First-principles data

formula  system  functional  remark  result
Ge-doped t-HfO₂ (P42/nmc, 25% Ge on cation sites)  no applied stress, one SQS realization with cell contents Hf₂₄Ge₈O₆₄  DFT-LDA  not checked against measurements; the tetragonal cell is distorted, and is tetragonal only on average; the cell is held, and may deform if free  mean electronic dielectric constant 5.01
α-cristobalite SiO2(101) with 2.4 OSiMe3 and 2.4 OH per nm²  -  HSE06//r2SCAN+rVV10  one of several forms of this termination; a thin slab's edges, which may be those of its other face  valence band maximum relative to vacuum -7.51 eV
V_O + H near the interface of a-Al₂O₃ on a-SiO₂  1.2 Å from interface 1 on the amorphous Al₂O₃ side  HSE06 hybrid DFT  one site in one model; a nearby site is lower; a lower state of another sort isn't counted; includes a wider rearrangement of the stack; a lower structure may be missing; not checked against measurements  passivation reaction energy at the midgap Fermi level of amorphous Al₂O₃, chemical potential set by H₂ molecules (negative if exothermic) -0.32 eV
dangling bond on an N atom bonded to three Ga, near Si₃N₄/polar-GaN interfaces  0.8 Å into the GaN from interface 2, the N face, (000-1), of GaN against Si3N4, total charge 0, reaction: N-H + H′2 → N-H′ + HH′  r2SCAN meta-GGA  one path at one site in one model; an end point may not be fully relaxed; the path dips below its start; not checked against measurements  energy change of the reaction (products minus reactants) 0.00 eV
gas-phase dissociative electron attachment e⁻ + MoCp2Br2 → MoCp2Br⁻ + Br  -  ωB97M-V//ωB97X-D3(BJ)  not checked against measurements  thermodynamic energy threshold E_thr at 0 K 1.16 eV
Si(100)-p(2×2) + 1.7 Cl/nm², adsorbed on the bare buckled-dimer surface  1.18 nm² surface cell  rev-vdW-DF2//r2SCAN+rVV10  r2SCAN+rVV10 missed its lab check on level shifts  change in vacuum level on surface modification, aligned to the potential in the slab interior 0.26 eV
atomic Br adsorbed on Si0.5Ge0.5(100)-(2×1), with one H on each dimer atom  θ = 0.82 nm⁻²  r2SCAN+rVV10  one random arrangement of the alloy; a bond of the surface opens  slab deformation energy 2.37 eV; interaction energy (E_int) of the distorted fragments, adsorbate and surface -4.07 eV; Ec^nl contribution to E_ads -0.15 eV; ZPE change on adsorption 0.02 eV; ω_max of the adsorbate (harmonic) 427 cm-1
clean ruthenium (0001) surface  reaction [C4H7O2]* + Ru(EtCp)2 → EtCp* + [C4H7O2]Ru(EtCp)* (Ru(EtCp)2 = bis(ethylcyclopentadienyl)ruthenium) at a full inhibitor layer of butanoic acid (bound by nPrCOOH → C4H7O2* + ½ H2; 6.3 per nm²), 1.57 nm² supercell  optB88-vdW//r2SCAN+rVV10  not checked against measurements; a structure isn't fully relaxed; a surface atom is drawn up, over an unknown barrier; from a constrained structure, not a true saddle; its electronic state is in doubt  transition-state energy referenced to the reactants at infinite separation 10.50 eV; reaction barrier from the adsorbed state 11.24 eV
MoF₆ adsorbed on diamond(100)-(2×1) with one H on each dimer atom  non-dissociative adsorption, θ = 0.99 nm⁻²  r2SCAN+rVV10  the gap nearly closes, so it's sensitive to the cell and method  total Bader charge summed over the adsorbate atoms, net of nuclear charge -0.36 e; adsorption-induced vacuum level shift 1.57 eV; unsigned net spin moment of the adsorbate by Hirshfeld population analysis 0.35 μB
the reaction cyclo[CH(SiI2)CHCHCHCH]* → cyclo[CH(SiI)CHCHCHCH]* + I* on Si-terminated PtSi(011) (axes b < a < c)  -  r2SCAN+rVV10//rev-vdW-DF2  not checked against measurements  reaction energy at infinite separation of the adsorbed species -0.41 eV
C₂H₄(ads) → 2 CH₂(ads) on Al₃Sc(111) with Al/Sc termination  -  rev-vdW-DF2  this method missed its lab check  transition-state energy relative to the adsorbed reactant 1.35 eV; saddle-point energy with respect to the gaseous reactant 0.36 eV
titanium–cobalt neutral-atom pair in isolation  for the lowest state found, signed by the polarity of the cobalt end  scalar-relativistic r2SCAN  -  electric dipole moment μ(r = 0.2 Å) 1.59 D; electric dipole moment μ(r = 0.25 Å) 1.49 D; electric dipole moment μ(r = 0.3 Å) 0.92 D; electric dipole moment μ(r = 0.35 Å) 0.53 D; electric dipole moment μ(r = 0.4 Å) -0.75 D; electric dipole moment μ(r = 0.45 Å) -1.62 D
the aqueous cleavage of the Si-O bond of SiF3-OPO(OH)2 (a cluster model of phosphosilicate glass) by F⁻  3 further explicit waters, etchant at 1 mol/L, associative path  ωB97M-V/SMD//B3LYP-D4  this method missed its lab check; no saddle was found, so a constrained structure stands in for it  Gibbs free energy change at 25 °C from the separated reactants to transition state 1 (Si-O bond-forming step) -23.8 kJ mol⁻¹
monoclinic (P21/c) ZrO2 with Lu on 6.25% of the cation sites and Ta on 6.25% of the cation sites  stress-free, one quasi-random Zr28Lu2Ta2O64 cell  r2SCAN+rVV10  -  effective coordination number of Lu 6.8; mean bond length around Lu 2.221 angstrom; effective coordination number of Zr 6.7; mean bond length around Zr 2.141 angstrom; effective coordination number of Ta 6.6; mean bond length around Ta 2.046 angstrom
polar orthorhombic (Pca21) Hf0.5Zr0.5O2 with Mg on 3.12% of the cation sites and W on 3.12% of the cation sites  stress-free, one quasi-random Hf15Zr15MgWO64 cell, single domain, axis 1 the long one and 3 along the polarization as counted from fluorite  DFT-LDA  not checked against measurements  piezoelectric charge constant d33 -3.0 pm/V; piezoelectric charge constant d31 -2.0 pm/V; piezoelectric charge constant d32 -2.1 pm/V; piezoelectric charge constant d15 -2.3 pm/V; piezoelectric charge constant d24 8.3 pm/V; piezoelectric strain coefficient d33,f of a laterally clamped film, along c -4.32 pm/V
amorphous InGaZnO4 of low density (5.24 g/cm³)  O atom (bonded to 2 Ga and 1 Zn; 2.56 Å from the defect) at interstitial H (charge -1; as H on metal; nearest metals Ga at 1.5 Å, Ga at 2.8 Å, Zn at 3.0 Å, Ga at 3.1 Å and Zn at 3.7 Å)  LAK on r2SCAN geometries  such values missed their lab check; a learned potential made the glass; usually not the lowest form at this charge  C_Q(¹⁷O) 4.70 MHz